Simulation summary

According to r2SCAN meta-GGA, CoYGe (space group Pnma) has a compressive thermal stress along a per unit temperature rise in a fixed cell at 300 K of 3.1 MPa/K, a thermal pressure coefficient along the b axis at 300 K of 3.3 MPa/K and a thermal pressure slope ∂P_th/∂T along c at 300 K of 3.4 MPa/K. According to r2SCAN meta-GGA, CrB-type YSi (space group Cmcm) has a compressive thermal stress along a per unit temperature rise in a fixed cell at 300 K of 2.3 MPa/K, a thermal pressure coefficient along the b axis at 300 K of 2.6 MPa/K and a thermal pressure slope ∂P_th/∂T along c at 300 K of 2.9 MPa/K. At the r2SCAN meta-GGA level, orthorhombic MgGeN2 (space group Pna21) shows a compressive thermal stress along a per unit temperature rise in a fixed cell at 300 K of 2.1 MPa/K, a thermal pressure coefficient along the b axis at 300 K of 2.5 MPa/K and a thermal pressure slope ∂P_th/∂T along c at 300 K of 1.8 MPa/K. According to r2SCAN meta-GGA, Ti3B4 (space group Immm) has a compressive thermal stress along a per unit temperature rise in a fixed cell at 300 K of 3.8 MPa/K, a thermal pressure coefficient along the b axis at 300 K of 3.8 MPa/K and a thermal pressure slope ∂P_th/∂T along c at 300 K of 3.7 MPa/K.